Computed values

1. PbGe7 (space group P3m1), at 3 GPa: GFN1-xTB (tight binding) volume 25.1 A^3/atom